First-principles data

compound; space group; method; remark; result
rhombohedral Cu8NiCa3; R-3m, rhombohedral; r2SCAN meta-GGA; metallic, and in good metals electrons carry most of the heat; "bulk over shear modulus 2.71; longitudinal sound speed 4.68 km/s; transverse sound speed 2.33 km/s; mean sound speed 2.61 km/s; Debye temperature 311 K; minimum lattice thermal conductivity 0.83 W/(m K)"
cubic AlZrMgSc; F-43m, cubic; r2SCAN meta-GGA; -; "reflectance (450 nm) 54 %; reflectance (550 nm) 55 %; reflectance (633 nm) 58 %; reflectance (650 nm) 60 %"
orthorhombic Al3La2Ge; Pmm2, orthorhombic; r2SCAN meta-GGA; -; "elastic constant (C44) 58.4 GPa; elastic constant (C55) 60.9 GPa; elastic constant (C66) 58.6 GPa"
monoclinic Ir2CaBa3O9; C2/c, monoclinic; r2SCAN meta-GGA; -; magnetic moment 0.00 μB per atom
orthorhombic Pd6YCa5; Cmmm, orthorhombic; r2SCAN meta-GGA; -; "states at the Fermi level per eV per atom of its element (Ca 3d) 0.19; states at the Fermi level per eV per atom of its element (Y 4d) 0.38; states at the Fermi level per eV per atom of its element (Pd 4d) 0.089"
tetragonal Pt9Cr2Ge; P4/mmm, tetragonal; r2SCAN meta-GGA; -; "plasma frequency 3.92 eV; rms Fermi velocity 2.87 ×10⁵ m/s; resistivity times mean free path 10.6 ×10⁻¹⁶ Ω m²; lowest plasma frequency 3.28 eV; highest plasma frequency 4.20 eV; resistivity times mean free path along best axis 9.17 ×10⁻¹⁶ Ω m²"
orthorhombic sodium iron phosphate; Pnma, orthorhombic; r2SCAN+U; -; "field gradient Vzz (Na) 1.58 ×10²¹ V/m²; field gradient's asymmetry (Na) 0.78; quadrupole coupling size (Na) 3.97 MHz; highest NQR line (Na) 2.18 MHz; field gradient Vzz (Fe) -11.3 ×10²¹ V/m²; field gradient's asymmetry (Fe) 0.73"
rhombohedral Pt4RbO8; R-3m, rhombohedral; r2SCAN meta-GGA; -; "states at Fermi level with spin-orbit coupling 0.55 per eV per atom; cohesive energy with spin-orbit coupling 4.12 eV/atom"
triclinic Na4NpO4(OH)3·2H2O; P-1, triclinic; r2SCAN meta-GGA; -; "shear modulus 15.7 GPa; Young's modulus 41.1 GPa; Poisson ratio 0.31; density 3.46 g/cm³; hydrostatic bulk modulus 35.7 GPa; universal anisotropy index 0.91"
rhombohedral FrCmTe2; R-3m, rhombohedral; r2SCAN+rVV10; -; net moment 0.00 μB per formula unit
tetragonal InAu2Sr2; P4/mbm, tetragonal; r2SCAN meta-GGA; -; "width of hyperbolic range 0.00 eV; mean interband ε2 from 800 to 2500 nm 24"
rhombohedral Ni4SrSb2; R-3m, rhombohedral; r2SCAN meta-GGA; -; "mean Bader basin volume (Sr) 20.0 Å³; mean Bader basin volume (Ni) 12.8 Å³; mean Bader basin volume (Sb) 27.2 Å³"
hexagonal NiTb2As2; P63/mmc, hexagonal; r2SCAN meta-GGA; metallic, and in good metals electrons carry most of the heat; "bulk over shear modulus 1.88; longitudinal sound speed 4.57 km/s; transverse sound speed 2.55 km/s; mean sound speed 2.84 km/s; Debye temperature 308 K; minimum lattice thermal conductivity 0.71 W/(m K)"
tetragonal Ni2Mg2Ca; I4/mmm, tetragonal; r2SCAN meta-GGA; -; "unscreened plasma energy of free electrons 4.59 eV; least unscreened plasma energy over polarisations 4.14 eV; lowest plasmon 10.23 eV; plasmonic quality −ε1/ε2 at 633 nm 0.42; sunlight absorbed by an opaque piece 34 %; daylight through a 10 nm film 24 %"
ScCuAgIn; F-43m; r2SCAN meta-GGA; -; "nearest neighbours (Ag–In) 2.84 Å; nearest neighbours (Cu–In) 2.84 Å; nearest neighbours (Sc–Cu) 2.84 Å"
tetragonal InTe; I4/mcm; r2SCAN+rVV10; -; "absorption of a small sphere in water (400 to 700 nm) 5.7 μm²/μm³; absorption of a small sphere in water (700 to 1350 nm) 0.92 μm²/μm³"
glaserite-type Na3FeP2O8; -; r2SCAN+U; -; "nearest neighbours (P–O) 1.51 Å; nearest neighbours (Fe–O) 1.99 Å; nearest neighbours (Na–O) 2.30 Å"
monoclinic OsGdLi4O6; C2, monoclinic; r2SCAN meta-GGA; -; "theoretical least direct gap 1.56 eV; theoretical band gap with spin-orbit coupling 1.37 eV"
tetragonal Ir2LaGeAs; P4/nmm, tetragonal; r2SCAN meta-GGA; -; "reflectance (450 nm) 45 %; reflectance (550 nm) 42 %; reflectance (633 nm) 45 %; reflectance (650 nm) 45 %"
monoclinic KGd(SO4)2·H2O; P21/c, monoclinic; r2SCAN meta-GGA; -; "mean Bader basin volume (K) 20.5 Å³; mean Bader basin volume (Gd) 14.1 Å³; mean Bader basin volume (H) 2.0 Å³; mean Bader basin volume (S) 3.4 Å³; mean Bader basin volume (O) 15.8 Å³"
Sc2InIrO8; Cmmm; r2SCAN meta-GGA; -; "states at the Fermi level per eV per atom of its element (Sc 3d) 0.024; states at the Fermi level per eV per atom of its element (In 5s) 0.004; states at the Fermi level per eV per atom of its element (In 5p) 0.006; states at the Fermi level per eV per atom of its element (Ir 5d) 0.61; states at the Fermi level per eV per atom of its element (O 2p) 0.16"
BaMg2Ag2Ga2; R-3m; r2SCAN meta-GGA; -; formation energy -0.29 eV per atom
cubic Pt2AgSe4; Fd-3m, cubic; r2SCAN meta-GGA; -; "unscreened plasma energy of free electrons 2.86 eV; lowest plasmon 18.90 eV; sunlight absorbed by an opaque piece 58 %; daylight through a 10 nm film 34 %; mean interband ε2 from 800 to 2500 nm 8.5"
tetragonal Ga2Cu2Hf; I4/mmm, tetragonal; r2SCAN meta-GGA; -; resistivity times mean free path along worst axis 13.2 ×10⁻¹⁶ Ω m²